Simulation summary

formula & symmetry & case & theory & remark & relative energy taking the P3m1 atomic ordering with 20% unlike-species pairs as zero [meV per atom] \\
\hline
Hg4S2SeTe & P3m1 & P3m1 order with 40% unlike pairs & DFT-PBE & - & 0.273 \\
LuO6ScY2 & P3m1 & P3m1 atomic arrangement with 30% mixed pairs & SevenNet-l3i5 (machine-learned potential) & - & 0.497 \\
Cd2Hg3Te6Zn & P3m1 & P3m1 atomic arrangement with 10% mixed pairs & hybrid DFT (HSE06) & doubtful: it includes the strain energy of another functional's geometry & 0.508 \\
SeTe3W2 & P-3m1 & P-3m1 atomic arrangement with 20% mixed pairs & HSEsol & doubtful: it includes the strain energy of another functional's geometry & 1.369 \\